First-principles data

- InGaZnO4 (space group P2/m), W on In's site next to Zn on Ga's site, with its cations ordered, on the In site with 6 O neighbours at a mean 2.19 Å, net spin 1 μB at charge +1 and 2 μB at charge 0, in a metastable form at charge +1: HSE06 (remark: such values missed their lab check) E(q = +1, Req of q = 0) − E(q = +1, Req of q = +1) 0.92 eV, Huang–Rhys factor in charge state +1, starting from the geometry of charge state 0 20, effective phonon energy ħΩ in charge state +1, along the +1/0 configuration coordinate 41 meV, effective phonon energy ħΩ in charge state 0, along the +1/0 configuration coordinate 40 meV, spectral width of the emission at T = 0 K (h⁺ capture, initial q = 0) 0.48 eV
- β-Si3N4 (space group P63/m), Ge on Si's site next to P on Si's site, net spin 1 μB at charge -2 and 0 μB at charge -3: DD-r²SCAN (remark: it has rearranged away from the named sites; one charge is never the lowest (negative U); the pair isn't bound at some charges; such values missed their lab check) E(q = -2, Req of q = -3) − E(q = -2, Req of q = -2) 1.40 eV, Huang–Rhys factor in charge state -2, starting from the geometry of charge state -3 28, effective phonon energy ħΩ in charge state -2, along the -2/-3 configuration coordinate 45 meV, E(q = -3, Req of q = -2) − E(q = -3, Req of q = -3) 1.34 eV, Huang–Rhys factor in charge state -3, starting from the geometry of charge state -2 23, effective phonon energy ħΩ in charge state -3, along the -2/-3 configuration coordinate 53 meV
- rutile TiO2 (space group P42/mnm), Co on Ti's site, net spin 3 μB at charge +2 and 2 μB at charge +1: HISS (remark: the same atoms are lower as another defect; one charge is never the lowest (negative U); depends on the cell's size; from an extrapolated curve; such values missed their lab check) E(q = +2, Req of q = +1) − E(q = +2, Req of q = +2) 1.45 eV, Huang–Rhys factor in charge state +2, starting from the geometry of charge state +1 38
- wurtzite GaN (space group P63mc), Fe on Ga's site next to interstitial N, net spin 4 μB at charge +2 and 3 μB at charge +1: r2SCAN (remark: the spin is unsure; may be a broken-symmetry spin state; one charge would lose its carrier to a band; from an extrapolated curve; such values missed their lab check) E(q = +2, Req of q = +1) − E(q = +2, Req of q = +2) 0.61 eV, Huang–Rhys factor in charge state +2, starting from the geometry of charge state +1 19
- C (space group Fd-3m), Al on C's site next to a vacancy of C, net spin 0 μB at charge +1 and 1 μB at charge 0: HISS (remark: such values missed their lab check) E(q = +1, Req of q = 0) − E(q = +1, Req of q = +1) 0.26 eV, Huang–Rhys factor in charge state +1, starting from the geometry of charge state 0 3.8, effective phonon energy ħΩ in charge state +1, along the +1/0 configuration coordinate 69 meV, E(q = 0, Req of q = +1) − E(q = 0, Req of q = 0) 0.27 eV, Huang–Rhys factor in charge state 0, starting from the geometry of charge state +1 3.5, effective phonon energy ħΩ in charge state 0, along the +1/0 configuration coordinate 78 meV
- sapphire (aluminium oxide), Co substituting for Al, net spin 2 μB at charge 0 and 3 μB at charge -1, in a metastable form at charge 0: r2SCAN (remark: a lower electronic state was found; such values missed their lab check) E(q = 0, Req of q = -1) − E(q = 0, Req of q = 0) 1.17 eV, Huang–Rhys factor in charge state 0, starting from the geometry of charge state -1 17, effective phonon energy ħΩ in charge state 0, along the 0/-1 configuration coordinate 57 meV, E(q = -1, Req of q = 0) − E(q = -1, Req of q = -1) 1.27 eV, Huang–Rhys factor in charge state -1, starting from the geometry of charge state 0 19, effective phonon energy ħΩ in charge state -1, along the 0/-1 configuration coordinate 56 meV
- diamond cubic Si (space group Fd-3m), B on Si's site next to interstitial Si, net spin 0 μB at charge +1 and 1 μB at charge 0: DD-r²SCAN (remark: one charge is never the lowest (negative U); from an extrapolated curve; such values missed their lab check) E(q = 0, Req of q = +1) − E(q = 0, Req of q = 0) 0.68 eV, Huang–Rhys factor in charge state 0, starting from the geometry of charge state +1 31
- cubic BAs (space group F-43m), Sr on B's site: HSE06 (remark: unreliable, as a larger cell changes the relaxation energy greatly; not checked against measurements) Franck–Condon shift for hole capture at charge -1 0.19 eV, average phonon energy for hole capture in charge state -1 38 meV
- rhombohedral lanthanum aluminum oxide, Co substituting for Al, net spin 3 μB at charge -1 and 2 μB at charge -2: HISS (remark: such values missed their lab check) E(q = -1, Req of q = -2) − E(q = -1, Req of q = -1) 1.05 eV, Huang–Rhys factor in charge state -1, starting from the geometry of charge state -2 25, effective phonon energy ħΩ in charge state -1, along the -1/-2 configuration coordinate 35 meV, E(q = -2, Req of q = -1) − E(q = -2, Req of q = -2) 1.01 eV, Huang–Rhys factor in charge state -2, starting from the geometry of charge state -1 24, effective phonon energy ħΩ in charge state -2, along the -1/-2 configuration coordinate 34 meV
- zincite (zinc(II) oxide), pair made of Na substituting for Zn and a missing O atom, net spin 0 μB at charge +1 and 1 μB at charge 0: r2SCAN (remark: one charge is never the lowest (negative U); one charge would lose its carrier to a band; from an extrapolated curve; such values missed their lab check) E(q = 0, Req of q = +1) − E(q = 0, Req of q = 0) 0.81 eV, Huang–Rhys factor in charge state 0, starting from the geometry of charge state +1 50
- wurtzite BeO (space group P63mc), B on Be's site, net spin 1 μB at charge 0 and 0 μB at charge -1: HSE06 (remark: one charge is never the lowest (negative U); such values missed their lab check) E(q = 0, Req of q = -1) − E(q = 0, Req of q = 0) 2.52 eV, Huang–Rhys factor in charge state 0, starting from the geometry of charge state -1 28, effective phonon energy ħΩ in charge state 0, along the 0/-1 configuration coordinate 85 meV, E(q = -1, Req of q = 0) − E(q = -1, Req of q = -1) 2.48 eV, Huang–Rhys factor in charge state -1, starting from the geometry of charge state 0 24, effective phonon energy ħΩ in charge state -1, along the 0/-1 configuration coordinate 99 meV
- orthorhombic antimony(III) selenide (space group Pnma), interstitial P: r²SCAN+rVV10 with HSE06 band edges (remark: a lower state may be missing; unreliable, as a larger cell changes the relaxation energy greatly) Franck–Condon shift for hole capture at charge +2 0.51 eV